Task: estimate the r2SCAN result for a Ga atom (bonded to 4 O; 3.93 Å from the defect) at interstitial H (charge +1; as a hydroxyl; nearest metals Zn at 2.4 Å, Ga at 2.6 Å, Ga at 2.6 Å, In at 3.1 Å and Zn at 3.2 Å) in low-density amorphous structure of InGaZnO4 at 5.53 grams per cubic centimetre (remark: such values missed their lab check; a learned potential made the glass).
Answer: C_Q(⁷¹Ga) -16.2 MHz and η_Q 0.44